First-principles data

When an As dangling bond (backed by two Ga and one Al) with Se in place of the As near the interface of Al2O3 on As-terminated GaAs(001) (in GaAs, 1.0 Å from the lower As-terminated GaAs(001)/Al2O3 interface (no. 2)) is calculated with r²SCAN (remark: one site in one model; not checked against measurements), the passivation reaction energy (negative if exothermic) exchanging atoms with trigonal Se and grey As (Fermi level at mid-gap of GaAs) is -0.77 eV.